Simulation summary

According to GGA-PBE, TiCrC2 (space group R-3m) (+2% uniaxial strain along [11-20]) (remark: doubtful) has an average DOS within approximately ±0.2 eV of the Fermi level of 0.547 states/eV per atom, an average Fermi velocity of 2.647 10⁵ m/s, a strain energy per atom of 5.100 meV atom⁻¹ and a tension-positive uniaxial stress of 8.655 GPa.
According to LDA, In4N2PSb (space group Cm) has an average DOS within approximately ±0.2 eV of the Fermi level of 0.198 states/eV per atom.
At the GGA-PBEsol level, InGaNAs (space group P3m1) shows an average DOS within approximately ±0.2 eV of the Fermi level of 0.317 states/eV per atom.
At the PW91 level, ZrN (space group F-43m) shows an average DOS within approximately ±0.2 eV of the Fermi level of 0.364 states/eV per atom and an average Fermi velocity of 6.454 10⁵ m/s.
According to GGA-PBEsol, Mn4GaAlB4 (space group Cmmm) (-1% biaxial strain in the (010) plane) has an average DOS within approximately ±0.2 eV of the Fermi level of 0.583 states/eV per atom, an electron spin polarization in an energy window around EF of 14.24 %, a maximum local spin moment of 0.343 μ_B, a strain energy per atom of 2.559 meV atom⁻¹ and an average in-plane normal stress (+ tensile, − compressive) of -3.958 GPa.
According to WC, Sc2V2GeSi (space group P4mm) (+2% uniaxial strain along [100]) has an average DOS within approximately ±0.2 eV of the Fermi level of 0.948 states/eV per atom, an electron spin polarization in an energy window around EF of 1.82 % and a maximum local spin moment of 0.158 μ_B.
According to r²SCAN, TiPt2PdSi4 (space group Pm) has an average DOS within approximately ±0.2 eV of the Fermi level of 0.512 states/eV per atom.
At the GGA-PBEsol level, Ta3Si5 (space group P4/mmm) (at 10 GPa) shows an average DOS within approximately ±0.2 eV of the Fermi level of 0.752 states/eV per atom.
At the GGA-PBE level, PdNiSi2 (space group P21/m) (+2% biaxial strain in the (001) plane, other dimensions held) shows an average DOS within approximately ±0.2 eV of the Fermi level of 0.330 states/eV per atom, a strain energy per atom of 11.60 meV atom⁻¹ and an average in-plane normal stress (+ tensile, − compressive) of 6.459 GPa.
According to PBE+D3, Ag2Cu3InSn2 (space group Pm) (at 3 GPa) has an average DOS within approximately ±0.2 eV of the Fermi level of 0.330 states/eV per atom.
According to GGA-PBE, CsCeO2 (space group P4/mmm) (+2% uniaxial strain along [001], other dimensions held) (remark: doubtful) has an average DOS within approximately ±0.2 eV of the Fermi level of 0.873 states/eV per atom and an electron spin polarization in an energy window around EF of 82.70 %.
At the GGA-PBEsol level, LiAg2O6 (space group P321) shows an average DOS within approximately ±0.2 eV of the Fermi level of 0.805 states/eV per atom.